Computed values

At the r2SCAN level, Hf3Zr3Ta2N2 (space group Fmmm) (on the lattice of Zr3Ti3Ta2N2) shows a mean nearest-neighbor separation of 2.308 Å and an average Hf-site bond length (2 nearest neighbors) of 2.084 Å.

At the vdW-DF-cx level, Lu4ZrAg5 (space group P4/mmm) (remark: doubtful: it includes the strain energy of another functional's geometry) shows a formation energy per atom of -0.24 eV atom⁻¹.

According to r2SCAN, TiCoSi (space group Pnma) has an average DOS within approximately ±0.4 eV of the Fermi level of 0.710 states/eV per atom.

At the PBEsol+DMFT level, Ge5MoRh4 (space group P4/mmm) shows a largest local d moment surviving at long times in the paramagnet of 0.133 Bohr magnetons, a largest instantaneous d-electron local moment of 1.752 Bohr magnetons and a quasiparticle mass renormalisation of 1.102.

At the LDA level, Sr2CoPd3Al4 (space group P-4m2) (on the lattice of Sr2CoPd3Ga4) shows an average DOS within approximately ±0.2 eV of the Fermi level of 0.623 states/eV per atom and a maximum site-projected spin moment of 0.000 Bohr magnetons.

According to HSE06, RuCo6Ag3 (space group P3m1) (+1.2% uniaxial strain along [1-100]) (remark: doubtful) has a strain energy Es of 0.577 meV per atom and a longitudinal stress in uniaxial tension (+) or compression (−) of 1.308 GPa.

At the PBEsol level, SrCuO2 (space group Cmmm) shows a formation energy per atom of -1.72 eV atom⁻¹.

At the r2SCAN level, TaRuGe (space group P-6m2) shows an average DOS within approximately ±0.2 eV of the Fermi level of 0.461 states/eV per atom, a mean Fermi velocity ⟨vF⟩ of 6.286 10⁵ m/s, a G_VRH of 92.41 GPa, a polycrystalline Young's modulus (Hill) of 245.3 GPa, an elastic stiffness coefficient c11 of 415.2 GPa and an elastic stiffness coefficient c12 of 236.2 GPa.